| formula | space group | case | functional | remark | result |
|---|---|---|---|---|---|
| monoclinic Li3Ba2NbN4 | C2/c | - | hybrid DFT (HSE06) | - | calculated direct gap E_g^dir 3.59 eV; calculated band gap with SOC 3.45 eV |
| tetragonal ditantalum boride (Ta2B) | I4/mcm | (001) surface plane | DFT (r2SCAN) | - | work function 5.13 eV |
| tetragonal Ta3W4 | I4/mmm | - | DFT (r2SCAN) | - | compression modulus 265 GPa |
| tetragonal Fe2Co | I4/mmm | - | DFT (r2SCAN) | - | ρ_calc 8.20 g cm⁻³; formation energy with respect to competing phases -1 meV atom⁻¹; cohesive energy per atom 4.85 eV atom⁻¹; N(E_F) 0.31 per eV per atom |
| orthorhombic BaZnGeS4 | I222 | (100) surface plane | DFT (r2SCAN) | - | surface energy 0.26 J m⁻² |
| tetragonal Sc2Si | I4/mcm | - | DFT (r2SCAN) | - | mean E_vac for a set of vacancies 1.92 eV |
| tetragonal Cu24Sn3RuW4S32 | I-42m | - | hybrid DFT (HSE06) | - | calculated VBM–CBM gap 0.50 eV |
| NiPdSi2 | Pmc21 | (110) surface | DFT (r2SCAN) | on (110), with the saddle 0.16 eV below the gas | r²SCAN barrier height E_b for dissociative chemisorption of gaseous H2O 0.00 eV |
| orthorhombic Mn3SiC | Cmcm | (130) surface plane | DFT (r2SCAN) | - | surface energy 1.51 J m⁻² |
| orthorhombic Tm3Pd4Ge4 | Immm | (114) surface plane | DFT (r2SCAN) | - | work function 4.03 eV |
| monoclinic FeCo6Al3 | P21/m | (10-2) surface plane | RPBE | on (10−2), C next to Co, O to Co and Fe | E_TS for CO2 dissociation in RPBE 0.51 eV |
| triclinic calcium carbonate (CaCO3) | P-1 | - | hybrid DFT (HSE06) | - | calculated VBM–CBM gap 6.88 eV |